According to LDA on r²SCAN+rVV10 geometries, nitrogen substituted on the oxygen site at the 180° domain wall on (100) in ferroelectric Pca2_1 Hf₀.₅Zr₀.₅O₂ (with the tetragonal pattern reversed and the polar layers in register, cations ordered in planes that alternate along c, charge -1, defect at (0.25, 0.25, 0.25) of the non-polar parent's cell, 4-fold O site, one defect per 51 Å² of wall, wall moving with oxygen crossing the cation plane) (remark: not checked against measurements; a lower state, in which the wall leaves or distant rows reverse, isn't counted; uncorrected for its images' field, which can attract the wall) has a barrier for the wall to step through the defect (easier direction) of 0.048 eV and a barrier for the wall to step through the defect (harder direction) of 0.194 eV.

At the r²SCAN+rVV10 level, Mo(C6H6)2 adsorbed on a full inhibitor layer of acetic acid (bound by AcOH → C2H3O2* + ½ H2; 7.4 per nm²), less one molecule per cell, on W(110) (clean surface) (1.48 nm² periodic slab model) shows a shortest distance from the molecule's C to an inhibitor's H of 2.90 Å, a height of the precursor's Mo above the undisturbed layer's top heavy atom of 4.8 Å and a net Bader charge of the adsorbed molecule of 0.01 e.

According to LAK on r²SCAN geometries, an O atom (bonded to 2 Ga and 1 Zn; 3.91 Å from the defect) at an O vacancy holding one H (charge -1; as H on metal; the missing O was bonded to 1 Ga and 3 Zn; nearest metals Ga at 1.7 Å, Zn at 1.8 Å, Zn at 2.1 Å, Ga at 3.7 Å and In at 3.7 Å) in InGaZnO₄ (amorphous, low density, 4.75 g/cm³) (remark: such values missed their lab check; a learned potential made the glass; it may ionize in a larger cell; metals trap two of the electrons, and in HSE06 such forms are almost never as stable as charge +1) has a quadrupole coupling C_Q of ¹⁷O of -3.90 MHz.

At the rev-vdW-DF2 level, CH₂NH₂(ads) → CH₂NH(ads) + H(ads) on CoSi(100) with mixed Co/Si termination (remark: this method missed its lab check) shows an activation barrier from the adsorbed reactant of 1.32 eV.

At the r²SCAN-D4//ωB97X-D3(BJ) level, the gas-phase ion-pair formation e⁻ + Hf(NMe2)(OH) → Hf(OH)⁺ + NMe2⁻ + e⁻ (remark: not checked against measurements) shows a thermochemical threshold energy at 0 K of 9.61 eV.

According to ωB97X-D3(BJ), gaseous InCl2(OSiH3)⁺ (doublet, cation of: dichloro(siloxo)indium) (remark: the ion is at best metastable) has a highest Hirshfeld spin population on one Cl atom of 0.36 and a Hirshfeld spin population on the siloxo ligand of 0.62.

According to transition-state theory on r²SCAN+rVV10, the reaction Ru(acac)2(CO)2 → Ru(acac)(CO)2* + acac* (Ru(acac)2(CO)2 = bis(acetylacetonato)dicarbonylruthenium) on Ru(0001) (clean surface) (1.57 nm² supercell, gas pressure 10 Pa) (remark: this method missed its lab check on sticking probabilities; a higher saddle may lie on the way; crowded by its periodic images; the adsorbed molecule has a nearly broken bond; the product can fall back, so it assumes a further step that takes 1 s; with estimated vibrations) has a log10 of the net rate per site in s⁻¹, ignoring competing reactions (150 °C) of 1.3, a log10 of the net rate per site in s⁻¹, ignoring competing reactions (250 °C) of 1.3, a log10 of the net rate per site in s⁻¹, ignoring competing reactions (350 °C) of 1.3 and a log10 of the net rate per site in s⁻¹, ignoring competing reactions (450 °C) of 1.3.

According to LAK, La₂B₃Br (space group P6̄m2) (r2SCAN lattice parameters and atomic positions) has a ballistic conductance per area (across the (0001) plane) of 0.159 ×10¹⁵ S/m², a ballistic conductance per area (across the (10-10) plane) of 0.175 ×10¹⁵ S/m², a ballistic conductance per area (across the (11-20) plane) of 0.173 ×10¹⁵ S/m² and a ballistic conductance per area (across the (10-11) plane) of 0.178 ×10¹⁵ S/m².

According to r²SCAN on HSE06 geometries, the tin-fluorine pair (Sn_Si–F_O) in low quartz (SiO₂) (charge 0, spin 1/2, about C1 symmetry, nucleus: F with 1 Si at 1.58 Å, part of the defect, 2.9 Å from the atom with the most spin) has a net spin on the atom (in its Voronoi cell) of 0.000 electrons.

According to HISS, interstitial oxygen in amorphous Ga₂O₃ (site that at defect charge 0 hosts a peroxo group, with two O–Ga bonds of 1.92 and 2.08 Å from one O and two of 1.89 and 2.10 Å from the other) (remark: a learned potential made the glass; not checked against measurements, and a related check on crystals missed; a single hole may be bound too weakly; one site in one model) has a transition level below conduction band (0/-1) of 1.82 eV and a transition level above valence band (0/-1) of 2.91 eV.

At the dielectric-dependent range-separated hybrid r²SCAN level, the S_Mo defect in freestanding single-layer 2H-MoS₂ at +4% biaxial strain (remark: such values missed their lab check) shows a transition level above valence band (0/-1) of 1.44 eV, a transition level below conduction band (0/-1) of 0.32 eV and a transition level relative to the vacuum level (0/-1) of -4.92 eV.

At the scalar-relativistic MP2 level, an isolated neutral Ru–Ru atom pair (lowest potential curve found, separated-atom asymptote set to zero) (remark: not checked against measurements) shows an interaction energy (1.1 Å apart) of 107.4 eV and an interaction energy (1.2 Å apart) of 61.72 eV.